## Al₄N₃P (P4̄3m)
r²SCAN+D3(BJ) results
calculated smallest direct gap: 0.285 eV

## HfPdCuIn intermetallic (F4̄3m)
MS1 results
V/N: 16.6 Å3/atom

## ZrCuGe2 (P4/nmm)
mBEEF results
V/N: 16.1 Å3/atom

## ZrTi₂SSe₅ (P3m1)
r²SCAN results
remark: doubtful: it includes the strain energy of another functional's geometry
enthalpy of formation: -1.42 eV per atom